DFT results

[PET-OMat-S (machine-learned potential)] Pb2MnFeO6 (space group P4/mmm): elastic constant C44 = 85.77 GPa, νH = 0.267, polycrystalline longitudinal sound velocity = 5.138 km/s, aggregate shear-wave velocity VS = 2.898 km/s, θD from the mean sound velocity = 418.7 K